1. free-standing HfO2 slab (parent phase: tetragonal P42/nmc, orientation: (001), cation layers: 8), H2O adsorbed on both surfaces at 2 per 25 Å² each, indexed to lattice parameters 3.6, 3.6 and 5.2 Å: one-shot HSE06 on r2SCAN+rVV10 orbitals and geometries (remark: not checked against measurements; it may have no barrier to the lower form; sensitive to the arrangement of H; only metastable; the k-mesh can miss a band edge) χ (bulk CBM, two-surface average) 1.12 eV
2. WSi2 in I4/mmm, C11b structure, uniaxial compression along [001], all other stress components relaxed: r2SCAN (remark: past the first instability in r2SCAN) dilatation ΔV/V0 at an applied compressive strain of 30% -14.0 %
3. Ga-Zn-O in the amorphous phase (Ga:Zn at. ratio 5:1), O atom (bonded to 3 Ga; 3.20 Å from the defect) at an O vacancy (charge 0; the missing O was bonded to 2 Ga and 2 Zn; nearest metals Zn at 1.6 Å, Ga at 1.6 Å, Zn at 2.2 Å, Ga at 2.3 Å and Ga at 3.2 Å): r2SCAN (remark: not checked against measurements; a learned potential made the glass; with the core hole its sign may differ) O 1s binding energy shift without final-state effects, relative to the O average in the defect-free film -0.16 eV, initial-state O 1s core-level binding energy shift relative to the same atom in the defect-free structure 0.05 eV
4. the reaction CCH2CH2CCCH2CHC* → CH2CCCH2CHC* + CH2C* on Ir(211): harmonic transition-state theory on optB88-vdW//rev-vdW-DF2 (remark: the same calculation in rev-vdW-DF2 missed its lab check on barriers) base-10 logarithm of the forward reaction rate constant in s⁻¹ at 200 °C -2.8, base-10 logarithm of the forward reaction rate constant in s⁻¹ at 300 °C 0.1, base-10 logarithm of the forward reaction rate constant in s⁻¹ at 400 °C 2.3, log10 of the reverse rate constant in s⁻¹ at 300 °C, per site at unit coverages 0.3
5. Hf2Si2O5N2 with an amorphous structure, reaction Si-O + H2O → Si-OH + H-O of one molecule with one Si-O bond, cleaving one typical 1.7 Å bond, attacked Si center with 3 O and 1 N ligands, leaving O linked to 2 Si and 1 Hf, angles to the bond at the leaving atom 121° and 127°: rev-vdW-DF2 on r2SCAN+rVV10 geometries (remark: not checked against measurements; a learned potential made the glass; other bonds change too; the search is unsure in glasses with a metal) pre-reactive complex energy relative to the separated reactants (free molecule and empty glass) 0.16 eV
6. gaseous CoF: ωB97M-V//PBE0-D3(BJ) (remark: spin-contaminated) energy of the quintet relative to the triplet 31.1 kJ/mol
7. 4H-SiC(0001), with one H on each top Si atom, after replacing 12.2 H per nm² by F, simulation cell with a 0.98 nm² cross-section parallel to the surface: RPBE//r2SCAN+rVV10 (remark: a rebuilt layer, which a real surface needn't reach; on the hexagonally stacked one of this polytype's two terraces; r2SCAN+rVV10 missed its lab check on level shifts) vacuum level offset between the modified and unmodified surfaces (modified minus unmodified), referenced to the bulk-like region of the slab 2.11 eV
8. CH3NCH2CHN(CH2)CH3* dissociation into CH3NCH2CH* and CH3NCH2* on the Ni/Si-terminated NiSi(111) surface: harmonic transition-state theory on RPBE//rev-vdW-DF2 base-10 logarithm of the forward reaction rate constant in s⁻¹ at 200 °C 5.5, base-10 logarithm of the forward reaction rate constant in s⁻¹ at 300 °C 7.0, base-10 logarithm of the forward reaction rate constant in s⁻¹ at 400 °C 8.1, log10 of the reverse rate constant in s⁻¹ at 300 °C, per site at unit coverages -7.3
9. zinc-blende GaAs in F-43m, vacancy of Ga, charge -2, spin 1/2, about C3v symmetry, nucleus: As with 4 Ga at 2.45 to 2.48 Å, 4.03 Å from the atom with the most spin, mean of 3 alike: HSE06 (remark: sensitive to the k-mesh) CQ(⁷⁵As) 9.28 MHz, η 0.10, Voronoi spin population of the atom 0.043 electrons, spin-up minus spin-down s occupation in the atom's PAW sphere 0.002 electrons, p-orbital spin population in the atom's PAW sphere 0.025 electrons
10. the gas-phase dissociative ionization e⁻ + SnEtCl3 → SnEtCl2 + Cl⁺ + 2 e⁻: ωB97M-V//ωB97X-D3(BJ) (remark: not checked against measurements) thermochemical reaction threshold ΔE(0 K) 16.74 eV
11. β-Si3N4, substitutional phosphorus on the silicon site, M_tot = 1 μ_B at q = -2, M_tot = 0 μ_B at q = -3: HSE06 (remark: it has rearranged away from the named sites; one charge is never the lowest (negative U); such barriers missed their lab check, and real ones can be far lower) classical electron capture barrier at charge -2 from the configuration coordinate diagram 0.01 eV, non-radiative electron-capture barrier by Marcus theory, starting from charge state -2 0.01 eV, nonradiative hole capture barrier in the Marcus approximation, charge state -3 before capture 2.14 eV
12. BH3 adsorbed on Mo(111): detailed balance with unit sticking on r2SCAN+rVV10//rev-vdW-DF2 (remark: the same calculation in rev-vdW-DF2 missed its lab check on binding energies) log10 k_des(200 °C) in s⁻¹ -16.3, log10 k_des(300 °C) in s⁻¹ -10.5, log10 k_des(400 °C) in s⁻¹ -6.5
13. ordered Hf0.5Zr0.5O2 in Pc, pair made of a native oxygen interstitial and substitutional tungsten on the hafnium site, ordered alloy, lowest-energy configuration for each charge state: DD-r2SCAN (remark: not checked against measurements) lowest eigenvalue of the elastic dipole tensor in charge state +2, with the Fermi level at the VBM (positive for lattice expansion) -9.9 eV, elastic dipole P_mid (intermediate eigenvalue, positive for outward expansion of the crystal), charge +2, EF = VBM 6.8 eV, P1 in the +2 charge state for EF = Ev (elastic dipole principal values ordered P1 ≥ P2 ≥ P3, positive for dilatation of the crystal) 8.7 eV
14. methylated amorphous SiO2 (a model of SiOCH), with 2.8 Si-CH3 and 1.4 OH per nm², carrying the product of O-H* + Ru(C6H6)(chd) → O-Ru(C6H6)(chd·H)*, reaction Ru(C6H6)(chd·H)* + H2 → Ru(chd·H)(H2)* + C6H6 (with further changes of bonds), 1.45 nm² cell, gas at 10 Pa: transition-state theory on rev-vdW-DF2//r2SCAN+rVV10 (remark: not checked against measurements; a lower path may exist; one patch of a glass that a learned potential made; the slab may have a lower form) Arrhenius activation energy Ea with the adsorbed state as initial state, T = 250 °C 1.16 eV, log10 of the rate constant from the adsorbed state in s⁻¹ at 250 °C 1.0, log10 of the reaction probability per surface collision at 250 °C -12.0
15. amorphous In-Ga-Zn oxide (In:Ga:Zn = 4:2:3), O atom (bonded to 2 In and 2 Ga; 3.34 Å from the defect) at interstitial H (charge +1; as a hydroxyl; nearest metals Zn at 2.3 Å, Zn at 2.4 Å, In at 2.7 Å, In at 2.8 Å and Ga at 2.9 Å): HSE06 on r2SCAN geometries (remark: such values missed their lab check; a learned potential made the glass; the structure isn't a minimum in HSE06; includes a lasting rearrangement of the glass) ¹⁷O C_Q -2.15 MHz
16. CH2CH* dissociation into CH2* and CH* on the Al/Rh-terminated RhAl(110) surface: rev-vdW-DF2 (remark: the saddle has no imaginary mode on a rigid slab) r‡(C–C), breaking bond 2.51 Å, net charge on the adsorbate at the saddle point (Bader partitioning) -1.28 e, change in forward activation energy on including zero-point energy -0.11 eV
17. Si→Al substitution (Si in place of Al) at the Σ3 (111)[1-10] symmetric tilt GB in CsCl-structure RuAl, A = 0.62 nm² per solute: RPBE (remark: not checked against measurements) energy change on moving the solute from a substitutional site in bulk RuAl to the most stable segregation site 0.05 eV
18. Ge(100)-(2×1) surface made up of H–Ge–Ge–OH dimers with all OH groups on one side of the row, band of the symmetric N-C stretch of CH3 bonded to N (mixed with the rock of CH3 bonded to N; 3 modes per cell) at the reacting site after the step O-H* + Hf(NMe2)4 → O-Hf(NMe2)3* + HNMe2, cell covering 1.3 square nanometres: PBEsol (remark: the product may have lower forms) intensity-weighted mean harmonic frequency 954 cm⁻¹
19. gaseous acetic acid (AcOH), O atom (bonded to H and C), molecule in isolation: PBEsol ΔSCF on r2SCAN+rVV10 geometries O 1s BE (vs. E_vac, one-point calibration to experiment) 540.14 eV, ΔEB(O 1s) relative to O bound to 2 H in H2O(g) 0.24 eV
20. Ruddlesden-Popper-type Sr2HfO4, unstressed: HSE06 on r2SCAN+rVV10 geometries (remark: not checked against measurements) energy relative to 1 perovskite SrHfO3 + 1 rock-salt SrO 46.8 meV per formula unit
21. Cs/1H-WSe2 monolayer with one upper-face Se monovacancy (one Cs atom, no substrate), landing site when arriving from above: r2SCAN+rVV10 (remark: this method missed its lab check) out-of-plane position relative to the sheet center plane 3.74 Å
22. (111)-oriented TiN with O on every N site of the next growth layer and H attached to one of every three such O atoms, Hf atom (bonded to 4 Br, and to O of the surface) of intact adsorbed HfBr4, adsorbed at a surface density of 1.08 × 10¹⁴ per cm²: r2SCAN ΔSCF on r2SCAN+rVV10 geometries (remark: its lab check passed, but had no case like this; an idealized termination; its calibration, in a metal, may not carry over; less sure for a transition metal in a compound) Hf 4f7/2 binding energy (referenced to the Fermi level, calibrated to one measured line) 16.84 eV
23. bare W(110), ordered monolayer of the amine C10H6F17N (R-NH2 → RNH2*, R = 1H,1H,2H,2H-perfluorodecyl), 2.36 molecules per nm², 1 per cell: rev-vdW-DF2 (remark: not checked against measurements) grafting energy per molecule from the vapour onto the ungrafted surface (favourable when negative) -1.92 eV, ΔE_rxn per unit area (vs uncoated surface + gas, negative if exothermic) -4.5 eV/nm², work function Φ of the uncoated substrate 5.07 eV
24. Si in Fd-3m, Si PKA, primary knock-on atom with 4 bonds to Si, given 15.7 eV of kinetic energy along [-1 -0.32 -0.49], 54° from head-on with a bonded neighbor, aimed 0.6 Å wide of the Si atom 4.5 Å ahead, one 144-atom simulation at 0 K: r2SCAN (remark: not checked against measurements) highest potential energy of any trajectory frame, referenced to the ideal crystal 13.79 eV
25. aqueous Ge-H scission on germanium (GeH(GeH3)2-H cluster) with F⁻ as the etching species, direct mechanism with no adduct intermediate, 2 additional explicit waters, etchant concentration 1 mol/L: LC-ωPBE-D3(BJ)/SMD//B3LYP-D4 (remark: this method missed its lab check; ωB97M-V's barriers for Ge and SiGe are far above those from measured etch rates) activation free energy at 25 °C (largest rise from the reactants or any earlier minimum) 172.0 kJ mol⁻¹, log10 of the Eyring rate constant per bond (s⁻¹) at 25 °C and 1 M etchant -17.3
26. Pd3As in I-4, structure optimized with r2SCAN: HSE06 + Boltzmann transport with a constant mean free path (remark: not checked against measurements) orbital MR (B ⊥ I, Bλ = 100 T nm, three-axis average) 2.7 %, orbital MR (B ⊥ I, Bλ = 1000 T nm, three-axis average) 86 %, longitudinal orbital magnetoresistance Δρ/ρ at Bℓ = 100 T nm, averaged over three axes 1.1 %, longitudinal orbital magnetoresistance Δρ/ρ at Bℓ = 1000 T nm, averaged over three axes 25 %
27. gas-phase reaction AlMeCl2 → AlMeCl + Cl: a collision-limit estimate on CCSD(T)//PBE0-D3(BJ) (remark: not checked against measurements) log10 of an upper bound on the high-pressure rate constant in s⁻¹ at 200 °C -37.4, log10 of an upper bound on the high-pressure rate constant in s⁻¹ at 300 °C -27.9, log10 of an upper bound on the high-pressure rate constant in s⁻¹ at 400 °C -21.2
28. neutral Sn atom interacting with a neutral Au atom in vacuum, CM-frame energies, classical scattering off the repulsive wall of the lowest electronic state found: scalar-relativistic Hartree-Fock (remark: not checked against measurements) diffusion cross section at 100 eV 5.82 Å², diffusion cross section at 300 eV 3.85 Å², diffusion cross section at 1000 eV 2.21 Å², diffusion cross section at 3000 eV 1.24 Å²
29. gas-phase dissociative electron attachment e⁻ + MoMeCl5 → MoCl5⁻ + CH3: ωB97M-V//ωB97X-D3(BJ) (remark: not checked against measurements; far from the other functionals) thermochemical reaction threshold ΔE(0 K) -4.07 eV
30. β-Ga2O3, O vacancy, O site with CN = 3 (two neighbors are tetrahedral Ga), charge state +2, carrier scattering omitted, defect density 1E20/cm3, b < c < a setting: HSE06 (partly with r2SCAN force constants) + T-matrix and Boltzmann transport (remark: the same calculation in r2SCAN missed its lab check on dopants that give free carriers; the defect's scattering is probably a little low; a lower structure may have been missed; this charge state may not be the stable one) lattice thermal conductivity along the a axis at 300 K 9.68 W/(m K), κL along b at 300 K 14.3 W/(m K), lattice contribution to the thermal conductivity normal to both the a and b axes at 300 K 12.7 W/(m K)
31. an adlayer of atomic H on Si-terminated ZrSi2(021) (axes c < a < b), 0.92 nm² cell: optB88-vdW//rev-vdW-DF2 (remark: not checked against measurements; the surface itself rearranges) mean formation energy per adsorbate at 10.9 per nm², against H2(g) -0.22 eV, mean formation energy per adsorbate at 15.3 per nm², against H2(g) -0.16 eV, mean formation energy per adsorbate at 22.9 per nm², against H2(g) -0.07 eV
32. Ruddlesden-Popper-type Ca2HfO4, -2% biaxially strained (001) film, orthorhombic Pbca: HSE06 on r2SCAN+rVV10 geometries (remark: not checked against measurements) calculated E_gap 6.24 eV